- hydroxylated (-111) surface of monoclinic ZrO2 with 4.5 bridging OH groups per nm², surface Zr atom (bonded to 6 O, and to S of the adsorbate; 1.2 Å below the adsorbate-free surface's top heavy atom) beside reacted PhSH (split into C6H5S (on Zr) and H (on O)), coverage 0.75 per nm²: PBEsol ΔSCF on r2SCAN+rVV10 geometries (remark: its lab check passed, but had no case like this; other products may be lower; less sure for a transition metal in a compound) core-level Zr 3d5/2 binding-energy shift (relative to the substrate's own line) -0.01 eV
- pristine surface of amorphous InGaZnO4, Zr atom (bonded to 3 N and 5 C, and to O of the surface) of intact adsorbed ZrCp(NMe2)3, coverage 0.86 per nm²: HSE06 ΔSCF on r2SCAN+rVV10 geometries (remark: not checked against measurements; one small patch, and a learned potential made the glass; at best metastable, as a reacted form is lower; less sure for a transition metal in a compound) core-level Zr 3d5/2 binding-energy shift (relative to Zr bonded to 3 N and 5 C in gaseous ZrCp(NMe2)3) 1.44 eV
- α-cristobalite SiO2(101) with 4.9 Q³ silanols/nm², Zr atom (in C8H26N4Zr; bonded to 4 N, and to 2 O of the surface) of reacted Zr(NMe2)4 (turned into C8H26N4Zr (with H2 from the slab, on O)), coverage 0.61 per nm²: PBEsol ΔSCF on r2SCAN+rVV10 geometries (remark: not checked against measurements; other products may be lower; less sure for a transition metal in a compound) core-level Zr 3d5/2 binding-energy shift (relative to Zr bonded to 4 N in gaseous Zr(NMe2)4) 1.64 eV
- gaseous tetrakis(tert-butoxo)zirconium (Zr(OtBu)4), Zr atom (bonded to 4 O), isolated molecule: HSE06 ΔSCF on r2SCAN+rVV10 geometries (remark: its lab check passed, but lacked some of these elements; less sure for a transition metal in a compound) core-level Zr 3d5/2 binding-energy shift (relative to Zr bonded to 4 Cl in gaseous ZrCl4) -2.85 eV
- clean Cu(111) surface, Zr atom (bonded to 4 I, and to 3 Cu of the surface) of intact adsorbed ZrI4, coverage 1.14 per nm²: r2SCAN ΔSCF on r2SCAN+rVV10 geometries (remark: not checked against measurements; less sure for a transition metal in a compound) core-level Zr 3d5/2 binding-energy shift (relative to Zr bonded to 4 I in gaseous ZrI4, after adding the adsorbate-free surface's work function) -2.98 eV, initial-state part of the Zr 3d5/2 shift (relative to Zr bonded to 4 I in gaseous ZrI4, after adding the adsorbate-free surface's work function) -0.29 eV, final-state (screening) part of the Zr 3d5/2 shift (relative to Zr bonded to 4 I in gaseous ZrI4, after adding the adsorbate-free surface's work function) -2.69 eV
- bare, unpassivated (0001) surface of the α polymorph of Al2O3, Zr atom (in C6H18N3Zr; bonded to 3 N, and to 3 O of the surface) of reacted ZrCp(NMe2)3 (split into C6H18N3Zr (on Al and O) and C5H5 (on Al)), coverage 0.73 per nm²: HSE06 ΔSCF on r2SCAN+rVV10 geometries (remark: not checked against measurements; other products may be lower; less sure, as electrons probably drifted into a level that the hole pulls down; less sure for a transition metal in a compound) core-level Zr 3d5/2 binding-energy shift (relative to Zr bonded to 3 N and 5 C in gaseous ZrCp(NMe2)3) 1.44 eV
- dimerized Si(100) (2×1) with a monolayer of H, one on each dimer atom, Zr atom (bonded to 4 Cl and H) of intact adsorbed ZrCl4, coverage 0.85 per nm²: PBEsol ΔSCF on r2SCAN+rVV10 geometries (remark: not checked against measurements; less sure, as electrons probably drifted into a level that the hole pulls down; less sure for a transition metal in a compound) core-level Zr 3d5/2 binding-energy shift (relative to Zr bonded to 4 Cl in gaseous ZrCl4) -1.93 eV
- β-Si3N4(0001) with 6.0 NH2 and 6.0 NH per nm², Zr atom (in Cl3Zr; bonded to 3 Cl, and to 4 N of the surface) of the adsorbed product of the step N-H* + ZrCl4 → N-ZrCl3* + HCl, coverage 0.67 per nm²: r2SCAN ΔSCF on r2SCAN+rVV10 geometries (remark: not checked against measurements; the product may have lower forms; less sure, as electrons probably drifted into a level that the hole pulls down; less sure for a transition metal in a compound) core-level Zr 3d5/2 binding-energy shift (relative to Zr bonded to 4 Cl in gaseous ZrCl4) -3.94 eV, final-state (screening) part of the Zr 3d5/2 shift (relative to Zr bonded to 4 Cl in gaseous ZrCl4) -1.49 eV
- bare Ru(0001), Zr atom (bonded to 4 Cl, and to Ru of the surface) of intact adsorbed ZrCl4, coverage 0.99 per nm²: PBEsol ΔSCF on r2SCAN+rVV10 geometries (remark: not checked against measurements; less sure for a transition metal in a compound) core-level Zr 3d5/2 binding-energy shift (relative to Zr bonded to 4 Cl in gaseous ZrCl4, after adding the adsorbate-free surface's work function) -3.84 eV